r²SCAN+rVV10 on rescaled rev-vdW-DF2 geometries predicts that out-diffusion of carbon at the (100) face of iridium (1.7 C/nm², subsurface (≤ 2.15 Å deep) → surface, most stable site of each) (remark: the real surface reconstructs, unlike this one) has an overall activation energy (no ZPE) of 0.07 eV.